{"compound": "monoclinic ZrTiO4", "space_group": "C2/m", "system": "vanadium at the Ti position, sublattice concentration 1/6", "method": "HSE03", "calculated energy gap between occupied and unoccupied states [eV]": 3.187, "total spin moment per cell [μ_B]": 1, "largest atomic spin magnetic moment [μ_B]": 0.722}
{"compound": "rhombohedral Ge2Si5", "space_group": "R3m", "system": "Ga_Si center (site 3 of 10), sublattice concentration 1/30", "method": "DFT-PBEsol", "calculated energy gap between occupied and unoccupied states [eV]": 0.000}
{"compound": "cubic Ge3N4", "space_group": "I-43d", "system": "neutral v_Ge center, 28-atom supercell", "method": "HSE06@PBE", "calculated energy gap between occupied and unoccupied states [eV]": 1.236, "total spin moment per cell [μ_B]": 4, "largest atomic spin magnetic moment [μ_B]": 0.259}
{"compound": "monoclinic In5As4Sb", "space_group": "Cm", "method": "HSE06+D3(BJ)", "calculated energy gap between occupied and unoccupied states [eV]": 0.111}
{"compound": "In3GaN4", "space_group": "Cm", "system": "under +1.2% of biaxial strain in the (001) plane ({10-11} on the underlying hexagonal axes)", "method": "DFT (LDA)", "calculated energy gap between occupied and unoccupied states [eV]": 0.000}
{"compound": "monoclinic In3Ga2As3Sb2", "space_group": "Cm", "system": "neutral In_Sb center (next to 4 In), 30-atom supercell", "method": "DFT-PBEsol", "calculated energy gap between occupied and unoccupied states [eV]": 0.000}
{"compound": "chalcopyrite CuInSe2", "method": "DFT (LDA)", "calculated energy gap between occupied and unoccupied states [eV]": 0.000}
{"compound": "cubic AlP", "system": "neutral Al_P center, 54-atom supercell", "method": "DFT (LDA)", "calculated energy gap between occupied and unoccupied states [eV]": 0.000}